Computed values

vdW-DF-cx run on Sr₂Pt₃AuSi₄ [P-4m2], Li_Au defect, site fraction 1/4 (remark: doubtful: it includes the strain energy of another functional's geometry) finished: energy of substitution = 0.2 eV
PBEsol run on L12 TaIr₃, Sc_Ta defect, site fraction 1/8 (remark: doubtful) finished: energy of substitution = -0.2 eV
HSE06 run on Cu3Au-type Mn₃Ge, Sn_Mn defect, site fraction 1/24 (remark: doubtful: it includes the strain energy of another functional's geometry) finished: energy of substitution = -0.8 eV
optB88-vdW run on GaSe [P-6m2], Hf_Ga defect (site 1 of 2), site fraction 1/16 (remark: doubtful: it includes the strain energy of another functional's geometry) finished: energy of substitution = 0.7 eV
rVV10 run on V₂CrS₆ [P-1], Mo_Cr defect, site fraction 1/4 finished: energy of substitution = -0.4 eV
PET-MAD-S 1.6 (machine-learned potential) run on PdNi₂B [Cmcm], Ga_B defect, site fraction 1/6 finished: energy of substitution = 0.6 eV
PBEsol run on In₈PAs₇ [Pmm2], C_As defect (site 5 of 5), site fraction 1/14 finished: energy of substitution = 3.2 eV
PBEsol run on Cd₃Hg₂Se₅ [Cm], In_Cd defect (site 2 of 2), site fraction 1/9 finished: energy of substitution = 0.4 eV
HSE06 run on Sc₂Pt₅Ge [Pbam], Lu_Sc defect, site fraction 1/8 finished: energy of substitution = 0.2 eV
rVV10 run on HfPt₃Se₆Te₂ [P3m1], P_Se defect (site 2 of 6), site fraction 1/18 finished: energy of substitution = 0.6 eV
HSE06 run on NiBiF5 [C2/c], S substituting for F (site 1 of 3), 1 in 20 (remark: not the ground state) finished: energy of substitution = 4.6 eV
PET-OMat-S (machine-learned potential) run on In₄Al₂NP₅ [Pm], Ge_P defect (site 4 of 5), site fraction 1/10 finished: energy of substitution = 1.6 eV
MACE-MPA-0 (machine-learned potential) run on Nb₄Mo₅ [P-3m1], Ti_Nb defect (next to 8 Mo and 6 Nb), site fraction 1/16 finished: energy of substitution = 0.0 eV
r2SCAN run on CeFe₂P₂ [I4/mmm], Li_Ce defect, site fraction 1/5 finished: energy of substitution = 2.3 eV
r2SCAN run on SnSi₇C₂Ge₆ [Cm], P_C defect (4-fold site), site fraction 1/6 finished: energy of substitution = -1.0 eV
PBEsol run on Zr3Ti3Sn2Si [P-62m], Hf substituting for Zr, 1 in 9 finished: energy of substitution = 0.3 eV
r2SCAN+rVV10 run on Bi₂Si₃O₉ [P6₃/m], Cr_Bi defect, site fraction 1/4 (remark: doubtful: it includes the strain energy of another functional's geometry) finished: energy of substitution = -0.3 eV
PBEsol run on β-HgS [F-43m], Ga_Hg defect, site fraction 1/27 finished: energy of substitution = -0.9 eV
PBEsol run on C15 TiCo₂, Sb_Ti defect, site fraction 1/16 finished: energy of substitution = 1.1 eV
HSE06 run on Mg2Hg2ZnS5 [Cm], Te substituting for S (next to 2 Hg, 1 Mg and 1 Zn), 1 in 15 (remark: doubtful: it includes the strain energy of another functional's geometry) finished: energy of substitution = 0.7 eV
r2SCAN run on Ba₂ScAsO₆ [Fm-3m], S_O defect, site fraction 1/24 finished: energy of substitution = 4.4 eV
PBEsol run on GaAl3As2Sb2 [P-4m2], Sn substituting for Ga, 1 in 4 finished: energy of substitution = 1.1 eV
HSE06 run on Sr₂ZnTeO₆ [C2/m], Cl_O defect (5-fold site), site fraction 1/24 (remark: doubtful: it includes the strain energy of another functional's geometry) finished: energy of substitution = 3.7 eV
r2SCAN run on CaWO₄ [I4₁/amd], Ta_W defect, site fraction 1/6 (remark: doubtful: two programs disagree under PBEsol) finished: energy of substitution = 1.2 eV
TM run on Sb₄Te₃ [C2/m], P_Te defect (site 2 of 3), site fraction 1/18 (remark: doubtful: it includes the strain energy of another functional's geometry) finished: energy of substitution = 0.7 eV
HSE06 run on open-framework Si (Si24) [Cmcm], F substituting for Si (site 2 of 3), 1 in 36 (remark: doubtful: it includes the strain energy of another functional's geometry) finished: energy of substitution = -0.7 eV
r2SCAN+SOC run on beta-Ga₂O₃, Hf_Ga defect (6-fold site), site fraction 1/12 finished: energy of substitution = -2.5 eV
r2SCAN+rVV10 run on RuAl₂ [I4/mmm], Cd_Ru defect, site fraction 1/16 finished: energy of substitution = 3.5 eV
PBEsol run on Sc₅SeS₄ [R-3m], Br_Se defect, site fraction 1/4 finished: energy of substitution = 1.1 eV
HSE06 run on PdSn₅ [Fmmm], Au_Pd defect, site fraction 1/4 (remark: doubtful: it includes the strain energy of another functional's geometry) finished: energy of substitution = 1.1 eV
r2SCAN run on Ti₂CrIr₂CoGa₂ [P-4m2], Cu_Cr defect, site fraction 1/4 finished: energy of substitution = -0.4 eV
r2SCAN run on SrCo₂Al₉ [P6/mmm], Fe_Co defect, site fraction 1/4 finished: energy of substitution = 0.9 eV